Simulation summary

Within PBEsol, monoclinic HfO2, space group P21/c, doped with lanthanum (12.5% of cation sites) and containing 3.12% compensating oxygen vacancies (stress-free, one quasi-random Hf28La4O62 cell) (remark: not checked against measurements) is found to have a shortest pseudocubic lattice parameter of 5.180 Å, an intermediate edge length of the pseudocubic cell of 5.226 Å and a long-axis lattice parameter of the pseudocubic cell of 5.328 Å.

tetragonal (P42/nmc) Hf0.5Zr0.5O2 with Si on 3.12% of the cation sites and uncompensated vacancies on 1.56% of the O sites (stress-free, one quasi-random Zr16Hf15SiO63 cell) was studied in r2SCAN+rVV10 (remark: not checked against measurements), where its shortest pseudocubic lattice parameter equals 5.054 Å, its intermediate edge length of the pseudocubic cell equals 5.058 Å and its long-axis lattice parameter of the pseudocubic cell equals 5.173 Å.

Within r2SCAN+rVV10, Ge-doped tetragonal ZrO2 (P42/nmc) with 6.25% of the cation sites substituted (clamped to the polar phase's (001) plane at -2% biaxial strain, in its own lowest orientation, one quasi-random Zr30Ge2O64 cell) (remark: not checked against measurements) is found to have a shortest pseudocubic lattice parameter of 4.941 Å, an intermediate edge length of the pseudocubic cell of 5.119 Å and a long-axis lattice parameter of the pseudocubic cell of 5.190 Å.

Within r2SCAN+rVV10, Sc,Ta co-doped antipolar orthorhombic Pbca HfO2 with 12.5% Sc and 12.5% Ta on the cation sites (stress-free, one quasi-random Hf24Sc4Ta4O64 cell) (remark: not checked against measurements) is found to have a shortest pseudocubic lattice parameter of 4.967 Å, an intermediate edge length of the pseudocubic cell of 5.030 Å and a long-axis lattice parameter of the pseudocubic cell of 5.197 Å.

Within PBEsol, monoclinic Hf0.5Zr0.5O2, space group P21/c, doped with calcium (3.12% of cation sites) and containing 1.56% compensating oxygen vacancies (clamped to the polar phase's (001) plane at +3% biaxial strain, in its own lowest orientation, one quasi-random Zr16Hf15CaO63 cell) (remark: not checked against measurements) is found to have a shortest pseudocubic lattice parameter of 5.101 Å, an intermediate edge length of the pseudocubic cell of 5.190 Å and a long-axis lattice parameter of the pseudocubic cell of 5.402 Å.

Al,Ta co-doped antipolar orthorhombic Pbca HfO2 with 12.5% Al and 12.5% Ta on the cation sites (stress-free, one quasi-random Hf24Al4Ta4O64 cell) was studied in LDA (remark: not checked against measurements), where its shortest pseudocubic lattice parameter equals 4.888 Å, its intermediate edge length of the pseudocubic cell equals 4.956 Å and its long-axis lattice parameter of the pseudocubic cell equals 5.118 Å.

m-phase HfO2 (P21/c) containing gadolinium at 12.5% and niobium at 12.5% of all cations (stress-free, one quasi-random Hf24Gd4Nb4O64 cell) was studied in r2SCAN (remark: not checked against measurements), where its shortest pseudocubic lattice parameter equals 5.143 Å, its intermediate edge length of the pseudocubic cell equals 5.221 Å and its long-axis lattice parameter of the pseudocubic cell equals 5.322 Å.

Ti-doped antipolar orthorhombic Pbca HfO2 with 6.25% of the cation sites occupied by Ti (clamped to the polar phase's (111) plane at -3% biaxial strain, in its own lowest orientation, one quasi-random Hf30Ti2O64 cell) was studied in r2SCAN (remark: not checked against measurements), where its shortest pseudocubic lattice parameter equals 4.938 Å, its intermediate edge length of the pseudocubic cell equals 4.999 Å and its long-axis lattice parameter of the pseudocubic cell equals 5.163 Å.